{"compound": "tetragonal Ta4N5", "space_group": "I4/m", "system": "Ru_i diffusion", "method": "optB86b-vdW on r2SCAN geometries", "remark": "not checked against measurements; a lower path may be missing", "migration barrier (in all three dimensions) [eV]": 4.10, "solution energy at the highest saddle (against bulk Ru) [eV]": 7.53}
{"compound": "orthorhombic titanium monosilicide", "space_group": "Pnma", "system": "Al_i diffusion, b < c < a", "method": "RPBE on r2SCAN geometries", "remark": "not checked against measurements", "migration barrier (along [100]) [eV]": 2.09, "migration barrier (in all three dimensions) [eV]": 2.19, "solution energy at the highest saddle (against bulk Al) [eV]": 6.06, "energy of the true interstitial above the lowest form, where it takes a host atom's site [eV]": 0.54, "migration barrier as a true interstitial, never resting on a host atom's site [eV]": 1.66}
{"compound": "CaF2", "space_group": "Fm-3m", "system": "Zn migration by the interstitial mechanism, path: the lowest for long-range travel, charge 0", "method": "HSE", "remark": "an unconfirmed saddle; not checked against measurements", "migration barrier [eV]": 1.10, "migration volume (positive if pressure raises the barrier) [Å³]": 3.5, "slope of the migration barrier with tensile biaxial strain in the (001) plane (minimum over orientations) [meV/%]": -53, "slope of the migration barrier with tensile biaxial strain in the (001) plane (maximum over orientations) [meV/%]": -13, "slope of the migration barrier with tensile strain under uniaxial stress along [110] (minimum over orientations) [meV/%]": -56, "slope of the migration barrier with tensile strain under uniaxial stress along [110] (maximum over orientations) [meV/%]": 29}
{"compound": "hexagonal vanadium nitride", "space_group": "P-6m2", "system": "Ta_i diffusion", "method": "r²SCAN", "remark": "not checked against measurements; a lower path may be missing", "migration barrier (within the (001) plane) [eV]": 3.45, "solution energy at the highest saddle (against bulk Ta) [eV]": 13.19}
{"compound": "diffusion of the pair of substitutional Mg and a vacancy on Si sites in bulk C11b MoSi2", "method": "RPBE", "remark": "not checked against measurements", "migration barrier [eV]": 0.78}
{"compound": "zinc-blende ZnS", "space_group": "F-43m", "system": "Pt_i diffusion, path: the lowest for long-range travel, charge 0", "method": "GGA-PBEsol", "remark": "not checked against measurements", "migration barrier [eV]": 0.89, "migration volume (positive if pressure raises the barrier) [Å³]": -3.1, "slope of the migration barrier with tensile biaxial strain in the (001) plane (minimum over orientations) [meV/%]": -1, "slope of the migration barrier with tensile biaxial strain in the (001) plane (maximum over orientations) [meV/%]": 19, "slope of the migration barrier with tensile strain under uniaxial stress along [110] (minimum over orientations) [meV/%]": -44, "slope of the migration barrier with tensile strain under uniaxial stress along [110] (maximum over orientations) [meV/%]": 42}
{"compound": "cubic ruthenium aluminide", "space_group": "Pm-3m", "system": "lanthanum diffusing by the vacancy mechanism, initial configuration La on Ru site plus V(Ru), ground-state pair has La shifted to the Al site", "method": "RPBE on r2SCAN geometries", "remark": "not checked against measurements; an upper bound; activation energies built on it missed their lab check", "migration barrier (in all three dimensions) [eV]": 2.52, "top of the highest hop in which the guest moves (above the lowest guest-vacancy pair) [eV]": 1.47}
{"compound": "tetragonal tungsten disilicide", "space_group": "I4/mmm", "system": "Sb_i diffusion", "method": "r²SCAN", "remark": "not checked against measurements", "migration barrier (within the (001) plane) [eV]": 2.98, "upper bound on the migration barrier (in all three dimensions) [eV]": 4.05}
{"compound": "diffusion of the pair of substitutional Co and a vacancy on Cu sites along the (112)[1-10] symmetric tilt grain boundary in θ-CuAl2", "method": "GGA-PBEsol", "remark": "not checked against measurements; a path might leave an antisite behind; a lower path may exist", "migration barrier (along [1-10]) [eV]": 2.75, "migration barrier (along [11-1]) [eV]": 2.75, "migration barrier in the easiest direction minus the bulk's [eV]": 0.56, "migration barrier in the easiest direction minus the bulk's, plus the segregation energy [eV]": -0.64}
{"compound": "cubic zirconium carbide", "space_group": "Fm-3m", "system": "palladium diffusing by the vacancy mechanism, substituting for C, as a complex with a vacant C site", "method": "RPBE on r2SCAN geometries", "remark": "not checked against measurements; activation energies built on it missed their lab check", "migration barrier (in all three dimensions) [eV]": 2.93, "top of the highest hop in which the guest moves (above the lowest guest-vacancy pair) [eV]": 1.50}
{"compound": "cubic trinickel silicide", "space_group": "Pm-3m", "system": "cobalt diffusing by the vacancy mechanism, substituting for Ni, as a complex with a vacant Ni site", "method": "optB86b-vdW on r2SCAN geometries", "remark": "not checked against measurements; an upper bound; activation energies built on it missed their lab check", "migration barrier (in all three dimensions) [eV]": 1.13, "top of the highest hop in which the guest moves (above the lowest guest-vacancy pair) [eV]": 1.13}
{"compound": "interstitial B diffusion along the Σ5 (310)[001] symmetric tilt boundary of CsCl-type NiAl", "method": "GGA-PBEsol", "remark": "not checked against measurements", "migration barrier (along [001]) [eV]": 0.95, "migration barrier (along [1-30]) [eV]": 2.92, "migration barrier in the easiest direction minus the bulk's [eV]": 0.79, "migration barrier in the easiest direction minus the bulk's, plus the segregation energy [eV]": -2.74}
{"compound": "diffusion of the Ti self-interstitial along the Σ13 (510)[001] symmetric tilt grain boundary in rock-salt TiN", "method": "RPBE", "remark": "not checked against measurements; may depend on the cell's width", "migration barrier (along [1-50]) [eV]": 5.11, "migration barrier in the easiest direction minus the bulk's [eV]": 0.64, "migration barrier in the easiest direction minus the bulk's, plus the segregation energy [eV]": -7.41}
{"compound": "zinc-blende gallium phosphide", "space_group": "F-43m", "system": "interstitial vanadium diffusion, path: the lowest for long-range travel, charge 0", "method": "GGA-PBEsol", "remark": "not checked against measurements", "migration barrier [eV]": 0.96, "migration volume (positive if pressure raises the barrier) [Å³]": 8.9, "slope of the migration barrier with tensile biaxial strain in the (001) plane [meV/%]": -53, "slope of the migration barrier with tensile strain under uniaxial stress along [110] (minimum over orientations) [meV/%]": -41, "slope of the migration barrier with tensile strain under uniaxial stress along [110] (maximum over orientations) [meV/%]": -10}
{"compound": "diffusion of the pair of substitutional Co and a vacancy on Al sites along the Σ3 (111)[1-10] symmetric tilt grain boundary in CsCl-type RhAl", "method": "RPBE", "remark": "not checked against measurements", "migration barrier (along [1-10]) [eV]": 1.84, "migration barrier (along [11-2]) [eV]": 1.84, "migration barrier in the easiest direction minus the bulk's [eV]": -0.54, "migration barrier in the easiest direction minus the bulk's, plus the segregation energy [eV]": -1.34}